First-principles data

alpha-Sn(110) surface [Fd-3m, No. 227], H-terminated 9.4 Å slab | PBEsol+D3(BJ) | ionization energy 4.4 eV
Mg$_{3}$H$_{2}$Cl$_{4}$(100) surface [I4/mmm, No. 139], t$_{film}$ = 3.6 Å | HSE06@PBE | electron affinity 2.9 eV